Computed values

As measured, SrSnO3 (Pnma) has an optical gap of 3.88 eV (298 K, direct allowed transition, undoped, UV-visible absorption). Calculations on strontium stannate (#74) (biaxially strained by -1.5% in the (001) plane) with HSE06@PBE yield a computed band gap of 3.6 eV. Calculations on In4P2AsSb (R3m) with DFT-HSE06 yield a computed band gap of 0.0 eV. In experiments on TiO2 (anatase, I41/amd), the band gap is 3.2 eV (bulk). Calculations on titania (#137) with DFT-HSE06 yield a computed band gap of 4.0 eV. Calculations on SrSbP (P4/nmm) with DFT-PBEsol yield a computed band gap of 0.0 eV.